Simulation summary

When the gas-phase dissociative ionization e⁻ + FeCpH(CO) → FeH(CO)⁺ + Cp + 2 e⁻ is calculated with CCSD(T)//ωB97X-D3(BJ) (remark: not checked against measurements; a large triples correction), the E_th (thermochemical, 0 K) is 11.33 eV.
When interstitial H (charge +1; 2.5 Å into the amorphous InGaZnO4 from the interface; nearest its centre are H at 0.0 Å, O at 1.0 Å and O at 1.7 Å) in a stack of amorphous SiO2 on amorphous InGaZnO4 is calculated with PBEsol on HSE06 geometries (remark: atoms' shifts narrowly missed their lab check; one small model of the interface), the initial-state contribution to the defect-induced O 1s binding-energy shift of an atom 2.6 Å from the defect's center is 0.02 eV, the initial-state contribution to the defect-induced Si 2p binding-energy shift of an atom 2.8 Å from the defect's center is 0.35 eV, the initial-state contribution to the defect-induced O 1s binding-energy shift of an atom 2.8 Å from the defect's center is 0.15 eV, the initial-state O 1s BE shift due to the defect for the atom with the lower of 2 distinct values 3.0 Å from its center is 0.16 eV, the defect-induced O 1s XPS binding energy shift in the initial-state approximation for the one atom of the higher-valued of 2 types located 3.0 Å from the center of the defect is 0.24 eV and the initial-state contribution to the defect-induced O 1s binding-energy shift of an atom 3.3 Å from the defect's center is 0.15 eV.
When an O atom (bonded to 1 In, 1 Ga and 1 Zn at 1.84 to 2.06 Å) in amorphous multicomponent oxide with In, Ga and Zn cations in a mole ratio of 2:3:1 (defect-free, quenched sample 8) is calculated with r2SCAN with semicore states (remark: such values missed their lab check; a learned potential made the glass), the nuclear quadrupole coupling constant C_Q of ¹⁷O is 5.62 MHz.
We ran rev-vdW-DF2 on H2O on CH2CHCH2/Mo(321) at a precoverage of 2.7 CH2CHCH2/nm² (1.11 nm² cell) (remark: this method missed its lab check on clean surfaces; the layer rearranges into a higher form than its reference, and a lower one may exist) and found that its adsorbate binding energy (negative = attractive) is -0.53 eV and its shift in adsorption energy vs. the clean surface (positive if weaker) is 0.33 eV.
We ran collision theory for hard spheres 5 Å across on the gas-phase ligand exchange Sc(N(CH3)2)3 + AlCl3 → Sc(N(CH3)2)2Cl + Al(N(CH3)2)Cl2 (remark: not checked against measurements; no saddle was found, and the real rate may be far lower; the pair may be trapped as a complex) and found that its upper bound on log10 k_HPL at 100 °C (k in cm³/molecule/s) is -9.6, its upper bound on log10 k_HPL at 200 °C (k in cm³/molecule/s) is -9.5, its upper bound on log10 k_HPL at 300 °C (k in cm³/molecule/s) is -9.5 and its upper bound on log10 k_HPL at 400 °C (k in cm³/molecule/s) is -9.5.
When an O atom (bonded to 3 Ga; 2.46 Å from the defect) at interstitial H (charge -1; as H on metal; nearest metals Ga at 1.5 Å, Ga at 2.6 Å, Ga at 2.8 Å, Ga at 3.1 Å and Zn at 3.1 Å) in amorphous Ga-Zn oxide (Ga:Zn = 2:1) is calculated with DFT-r2SCAN (remark: such values missed their lab check; a learned potential made the glass; usually not the lowest form at this charge; includes a lasting rearrangement of the glass), the nuclear quadrupole coupling constant C_Q of ¹⁷O is 5.93 MHz and the asymmetry parameter η of the electric field gradient tensor is 0.26.
When Pt_{Si} in beta-Si3N4 (charge -2) is calculated with DFT-r2SCAN (remark: such values missed their lab check; the ground state's spin is unsure; the frozen core may make Si's shifts 10 to 20% too large), the initial-state Si 2p core-level shift ΔE_B with respect to the perfect crystal for the atom at 2.4 Å from the defect centre is -1.39 eV, the initial-state Si 2p core-level shift ΔE_B with respect to the perfect crystal for the atom at 2.9 Å from the defect centre is -1.14 eV, the initial-state Si 2p core-level shift ΔE_B with respect to the perfect crystal for the atom at 3.0 Å from the defect centre is -1.35 eV, the initial-state Si 2p core-level binding-energy shift relative to the perfect crystal (single atom 3.1 Å from the defect center, lower value of the 2 inequivalent sites at that distance) is -1.18 eV, the initial-state chemical shift of the silicon 2p binding energy, referenced to the perfect lattice, for the atom with the higher value of 2 distinct kinds lying 3.1 Å from the centre of the defect is -1.00 eV and the initial-state Si 2p core-level binding-energy shift relative to the perfect crystal (single atom 3.3 Å from the defect center, lower value of the 2 inequivalent sites at that distance) is -1.57 eV.
We ran DFT-HSE06 on the V_{In}-Ga_{Zn} complex in ZnGaInO4 (P2/m) (with its cations ordered, on the In site with 6 O neighbours at a mean 2.19 Å, net spin 2 μB at charge +2 and 1 μB at charge +1) (remark: the same atoms are lower as another defect; from an extrapolated curve; such values missed their lab check) and found that its reorganisation energy λ for q = +2, starting at the q = +1 equilibrium geometry is 1.01 eV and its Huang–Rhys factor S for relaxation in charge state +2 from the geometry of charge state +1 is 31.
We ran r2SCAN+rVV10 on SiHCl3 adsorbed on amorphous Al2O3 with 7.2 F per nm² (coverage 0.90 per nm², reacted: split into SiHCl2 (on O) and Cl (on Al), 1 Si-Cl bond opened) (remark: not checked against measurements; one small patch, and a learned potential made the glass; the surface is metastable, as it has a lower form; other products may be lower) and found that its reactive chemisorption energy, gas-phase reference (negative = exothermic) is -1.33 eV.
We ran TASK on In replacing P near the interface between pseudomorphic In0.5Ga0.5As and the InP(001) substrate (2.1 Å into the InP from interface 1, at a site bonded to 4 In) (remark: one site in one model; the same calculation in HSE06 missed its lab check) and found that its effective correlation energy U_eff at charge state +1 is 0.31 eV, its effective correlation energy U_eff at charge state 0 is 0.35 eV and its effective correlation energy U_eff at charge state -1 is 0.49 eV.
We ran r2SCAN with a full core hole on an O atom (neighbours Ga at 1.84 Å (which has 4 O), Ga at 1.90 Å (5 O), In at 2.39 Å (5 O)) in amorphous multicomponent oxide with In, Ga and Zn cations in a mole ratio of 1:2:1 (defect-free, quenched sample 6, 1 eV broadening, energy scale calibrated to ZnO's measured peak) (remark: not checked against measurements; a learned potential made the glass) and found that its O K-edge absorption intensity at the top of peak 1 of 2 (as a cross section) is 1.08 Mb and its absolute height of the 2nd of 2 peaks in the oxygen K-edge absorption spectrum is 0.41 Mb.
When the reaction O-MoCl4* + H2O2 → O-MoCl3(OOH)* + HCl (co-reactant's ligand exchange; following O-H* + MoCl5 → O-MoCl4* + HCl; the grafted Mo is bonded to one O of the surface) on α-cristobalite SiO2(101) with 4.9 single silanols per nm² (1.63 nm² cell) is calculated with r2SCAN+rVV10 (remark: the saddle may be that of another motion), the ΔE_ZPE of the intrinsic activation barrier (adsorbed state → TS) is -0.14 eV and the zero-point energy correction to the transition-state energy relative to the separated reactants is -0.04 eV.
We ran DFT-HSE06 on C on O's site next to Sc on Hf's site in HfZrO4 (Pc) (polar orthorhombic phase, Hf and Zr in alternate (001) planes, charge +2, spin 1/2, on the O site with 1 Hf and 2 Zr at a mean 2.11 Å, about C1 symmetry, nucleus: O with 1 C at 1.41 Å, 2 Zr at 2.19 to 2.35 Å and 1 Hf at 2.25 Å, 1.41 Å from the atom with the most spin) and found that its ¹⁷O isotropic hyperfine coupling constant is -7.05 MHz, its anisotropic part b of the ¹⁷O hyperfine interaction (A∥ = a_iso + 2b) is -11.1 MHz, its ¹⁷O quadrupole coupling constant is -6.47 MHz, its η_Q is 0.15, its integrated spin magnetization in the atom's Voronoi volume is 0.064 electrons and its s-orbital spin population in the atom's PAW sphere is 0.001 electrons.
When W-site Ta in amorphous W64B20N16 (mean over sites) is calculated with PBEsol on r2SCAN geometries (remark: not checked against measurements; a learned potential made the glass; sites were chosen for an easy hop of the host's atom), the vacancy binding energy, E_b, with a neighbouring W vacancy (positive if attractive) is 0.38 eV, the barrier to jump into a neighbouring W vacancy is 0.51 eV and the vacancy-hop activation energy relative to W self-diffusion (migration barrier difference minus binding energy) is -0.62 eV.
When a Ga atom (bonded to 4 O and 1 H; to 5 O without the defect; 1.85 Å from the defect) at an O vacancy holding two H (charge 0; as two H on metals; the missing O was bonded to 3 Ga; nearest metals Ga at 1.9 Å, Ga at 1.9 Å, Ga at 2.1 Å, Ga at 3.1 Å and Ga at 3.6 Å) in a-In-Ga-O (cation ratio In:Ga = 1:5) is calculated with HSE06 on r2SCAN geometries (remark: such values missed their lab check; a learned potential made the glass), the C_Q(⁷¹Ga) is -30.3 MHz.
We ran r2SCAN molecular dynamics on the recoil ejection of O from the surface of initially bare TiN(100), with N replaced by 2 O at 8.4 per nm² (kick along the outward normal to the O atom, which has 3 O-Ti bonds to the surface and lies 0.21 Å below the highest atom, 0.71 nm² cell at 0 K, one trajectory after a recoil of 11.51 eV) and found that its maximum restoring force F_max on O is 5.06 eV/Å, its oxygen height increase Δh at peak force is 1.25 angstrom, its exit angle relative to the surface normal as the oxygen breaks free is 32 deg, its lateral kinetic energy of the O atom as it clears the surface is 0.40 eV, its kinetic energy E_k of the slab as the oxygen atom comes free of the surface is 0.88 eV and its maximum atomic displacement in the slab as the O atom clears the surface is 0.32 angstrom.